Calculated properties

formula & system & method & Mg-Cl internuclear distance [angstrom] & Mg-N internuclear distance [angstrom] & angle Cl-Mg-N [degrees] \\
\hline
gaseous MgCl(NiPr2)⁺ & doublet, cation of: chloro(diisopropylamido)magnesium & ωB97X-D3(BJ) & 2.138 & 2.025 & 173 \\